DFT-HSE06 predicts that hexagonal HgSnYb (space group P6_3mc, #186) has a calculated VBM–CBM gap of 0.00 eV.

r2SCAN+SOC gives hexagonal Ge2Pd6S (space group P-62m, #189) a calculated VBM–CBM gap of 0.00 eV.

DFT-HSE06 predicts that the (11-20) surface of KCuSe (space group P63/mmc) (8.2 Å film) has a calculated VBM–CBM gap of 2.41 eV.

DFT-HSE06 predicts that orthorhombic Ag3PTe4(110) (space group Pmn2_1, #31) (11.3 Å film) has a calculated VBM–CBM gap of 1.44 eV.

DFT-HSE06 predicts that monoclinic AlIn2MnS8Zn2 (space group C2/m, #12) has a calculated VBM–CBM gap of 0.00 eV.

DFT-HSE06 gives trigonal ordered Zr0.5Ti0.5As (space group P-3m1, #164) a calculated VBM–CBM gap of 0.00 eV.

DFT (LDA) gives monoclinic CdCuGaS3 (space group Cm, #8) (remark: doubtful: the gap is so narrow that the bands may be crossed or inverted) a calculated VBM–CBM gap of 0.03 eV.

DFT-HSE06 gives monoclinic ordered Mg0.5Cd0.25Hg0.25Se (space group Cm, #8) a calculated VBM–CBM gap of 1.84 eV.

DFT-r2SCAN predicts that the (110) surface of WRh (space group P4/mmm) (5.8 Å film) has a calculated VBM–CBM gap of 0.00 eV. In experiments on bulk WRh (phase not stated), the band gap is 0 eV (a metal, no gap).

HISS predicts that tetragonal Ge6Ir4Y(100) (space group I-42m, #121) (9.9 Å film) has a calculated VBM–CBM gap of 0.00 eV.

HISS gives cubic LuMoO6Ra2(110) (space group Fm-3m, #225) (8.9 Å film) a calculated VBM–CBM gap of 0.00 eV.

SOGGA11 predicts that Ti4FeRh (space group P4/mmm) has a calculated VBM–CBM gap of 0.00 eV.

DFT-r2SCAN gives cubic GaGePt(110) (space group F-43m, #216) (8.4 Å film) a calculated VBM–CBM gap of 0.00 eV.

rVV10 predicts that TeAsCl (space group P63mc) has a calculated VBM–CBM gap of 0.82 eV.

DFT-HSE06 gives trigonal Mo3Nb4W2(11-20) (space group P-3m1, #164) (6.8 Å film) a calculated VBM–CBM gap of 0.00 eV.

DFT-HSE06 gives trigonal Nb2Ru3Ti(10-10) (space group P-3m1, #164) (11.4 Å film) a calculated VBM–CBM gap of 0.00 eV.

DFT-HSE06 gives a (001) surface slab of Nb2Ru (about 10 Å thick, with Al for the outermost Nb) a calculated VBM–CBM gap of 0.00 eV.

DFT-HSE06 gives a (001) surface slab of Ag3Au4La2 (about 7 Å thick (on the ordered crystal's own axes)) a calculated VBM–CBM gap of 0.00 eV.

DFT-r2SCAN predicts that the (110) surface of CoAgCu (space group C2/m) (10.1 Å film) has a calculated VBM–CBM gap of 0.00 eV.

DFT-PBEsol gives monoclinic Au3Pd2Sn2(010) (space group C2/m, #12) (7.0 Å film) a calculated VBM–CBM gap of 0.00 eV.

DFT-HSE06 gives antiperovskite GeOSr3(100) (space group Pnma, #62) (10.6 Å film) a calculated VBM–CBM gap of 0.34 eV.

DFT-PBEsol predicts that Zr4AuGa (space group P4/mcc) has a calculated VBM–CBM gap of 0.00 eV.

HSEsol gives tetragonal BiOSc2(001) (space group P4/nmm, #129) (8.3 Å film) a calculated VBM–CBM gap of 0.00 eV.

WC gives the (001) surface of ScInZnSe3 (space group P21/m) (9.7 Å film) a calculated VBM–CBM gap of 1.29 eV.

HISS gives orthorhombic I2Sr(010) (space group Pbca, #61) (7.6 Å film) a calculated VBM–CBM gap of 5.05 eV.

DFT-HSE06 gives the (10-10) surface of La3Pd2NiSn3 (space group P-62m) (13.1 Å film) a calculated VBM–CBM gap of 0.00 eV.

LDA+SOC gives a (100) film of Mg2LaZn2 (about 9 Å thick (on the ordered crystal's own axes)) a calculated VBM–CBM gap of 0.00 eV.

DFT-HSE06 gives stannite Cu2GeHgTe4(100) (space group I-42m, #121) (9.2 Å film) a calculated VBM–CBM gap of 0.43 eV.

DFT-PBEsol gives the (100) surface of BeZnGe2As4 (space group I-42m) (5.5 Å film) a calculated VBM–CBM gap of 0.00 eV.

DFT-HSE06 gives orthorhombic Al8Ir2V (space group Immm, #71) a calculated VBM–CBM gap of 0.00 eV.

DFT-r2SCAN predicts that the (11-20) surface of Ag4CuIn3 (space group P3m1) (6.1 Å film) has a calculated VBM–CBM gap of 0.00 eV.

DFT-PBEsol gives CdTaNbO6 (space group Cm) a calculated VBM–CBM gap of 3.42 eV.